r²SCAN on HSE06 geometries predicts that chromium on a lattice site (Cr(C)) in cubic diamond (carbon) (charge -1, spin 1/2, about D2d symmetry, nucleus: Cr with 12 C at 1.78 to 2.57 Å, part of the defect and with the most spin) (remark: transition-metal guests' couplings missed their lab check; the orbital term is left out, and may be large; in a test radical the isotropic part was over 25% off the all-electron value) has an anisotropic hyperfine constant b of ⁵³Cr (A∥ = a + 2b) of -20.3 MHz.